Computed values

Q: What does SevenNet-l3i5 (machine-learned potential) give for a neutral Sb vacancy (4-fold site) in BaPt2Sb2 in C2/m (40-atom cell, from the pure elements)?
A: The defect formation energy is 1.09 eV.

Task: estimate the HSE result for the (1 1 0) tetragonal CaMg₂Y₃ surface in P4/mmm (7.9 Å film).
Answer: calculated energy band gap 0.00 eV

Q: What does HSEsol give for the (010) surface of K2PbSeTe in P21/m (13.5 Å film)?
A: The valence band maximum below the vacuum level is 4.33 eV.

Q: What does r²SCAN+D3(BJ) give for monoclinic In₂Ga₄Te₃S₃ in Cm?
A: The electron band mass is 0.32 m_0.

Task: estimate the r²SCAN result for the (0 0 1) orthorhombic AgAsS surface in Pnma (8.9 Å film).
Answer: mean nearest-neighbor separation 2.265 Å, film thickness (nucleus to nucleus) 7.933 Å and shortest interatomic distance 2.128 Å

When bulk AgGaP2Se6 (α, orthorhombic, Pbca) is measured, the band gap is 2.6 eV.
Task: estimate the DFT-LDA result for a two-dimensional structure of trigonal AgGaP₂Se₆ in P-31c (1 layer).
Answer: calculated smallest valence-to-conduction band gap at the same k-point 1.005 eV

Task: estimate the GGA-PBEsol result for the (11-20) rhombohedral MgHg₃S₃Se surface in R3m (4.2 Å film).
Answer: valence band maximum below the vacuum level 5.68 eV

Task: estimate the r²SCAN+rVV10 result for a neutral O vacancy in Hg2NiTeO6 in R-3 (40-atom cell) (remark: not the ground state).
Answer: calculated widest gap in the density of states around E_F 0.523 eV and calculated E_gap (HOMO-LUMO) 0.523 eV

Task: estimate the r²SCAN+rVV10 result for monoclinic Hf₂VS₄Se₂ in C2/m.
Answer: magnetic moment 0.11 μB/atom

Q: What does HSE give for a neutral native Sc interstitial (Scᵢ) in monoclinic Sc₆As₃PS₂ in C2/m (36-atom cell, from the pure elements) (remark: doubtful: it includes the strain energy of another functional's geometry)?
A: The defect formation energy is 4.84 eV.

Task: estimate the rev-vdW-DF2 result for rhombohedral Sc₂CF₂ in R-3m.
Answer: E_f -2.60 eV per atom

Q: What does GGA-PBEsol give for the (0 1 0) orthorhombic V₃Al surface in Cmmm (6.4 Å film)?
A: The density of states within about 0.2 eV of the Fermi energy is 0.994 states/eV per atom.